First-principles data

| Crystal | Symmetry | Case | Theory | Remark | Result |
|---|---|---|---|---|---|
| Hf4AlN2 | Cmcm | - | r²SCAN | - | V/N 15.1 Å^3/atom |
| tetragonal PrTeCl | P4/nmm | - | r2SCAN+rVV10 | 4f moments left out | total magnetic moment per atom 0.00 μB/atom |
| rhombohedral Ca2Al3Ge | R-3m | - | r²SCAN | - | total magnetic moment per atom 0.00 μB/atom |
| rhombohedral Hf5N4 | R-3m | C in an interstitial position (C_i) | r²SCAN | - | C binding energy (one added atom) 2.68 eV; relaxation volume of one C interstitial 3.0 Å^3; C-induced change in net cell magnetic moment (one atom added) 0.00 μB |
| monoclinic YBi12Sc11O48 | C2 | - | r2SCANh | - | V/N 12.6 Å^3/atom |
| monoclinic ScNi3As2 | C2/m | O in an interstitial position (O_i) | r²SCAN | - | O binding energy (one added atom) 1.54 eV; relaxation volume of one O interstitial 9.1 Å^3; O-induced change in net cell magnetic moment (one atom added) 0.00 μB |
| tetragonal Al2SiTe | I-42d | elements: Al and Si | r²SCAN | - | lowest Al–Si antisite pair formation energy 2.08 eV |
| rhombohedral Pd15P2 | R-3 | (21-31) surface plane | r²SCAN | - | electron work function 4.86 eV |
| monoclinic Ni3Cu7 | C2/m | - | a calculation of the electrons' pair interaction (RPA screening on LDA's bands) | - | electron-electron repulsion parameter μ 0.26 |
| rhombohedral Nb3Mo3Al2 | R32 | - | r²SCAN | - | V/N 16.2 Å^3/atom |
| tetragonal Ag2BeGeS4 | I-4 | neutral S vacancy (V_S) | r²SCAN | - | change in net magnetic moment per vacancy 0.00 μB |
| alpha-Sr2V2O7 | P-1 | - | r²SCAN | - | bulk modulus B 58 GPa |